Simulation summary

With r2SCAN+rVV10, we obtain for RbRuCl6 [Cccm] an energy of formation of -1.15 eV/atom. With r²SCAN, we obtain for Y2NiGa3 [P3m1] a permittivity at 633 nm (ε1) of 3.8 and a permittivity at 633 nm (ε2) of 25. With r²SCAN, we obtain for alpha-calcium tetrahydroborate [Fddd, orthorhombic] a field gradient Vzz (Ca) of -0.79 ×10²¹ V/m², a field gradient's asymmetry (Ca) of 0.52, a quadrupole coupling size (Ca) of 0.779 MHz, a highest NQR line (Ca) of 0.162 MHz, a field gradient Vzz (B) of -0.24 ×10²¹ V/m² and a field gradient's asymmetry (B) of 0.82. Calculations on La2PH3 [P-3m1] with r²SCAN yield an electron mass (in the ab plane) of 0.39 m_e and an electron mass (along c) of 0.31 m_e.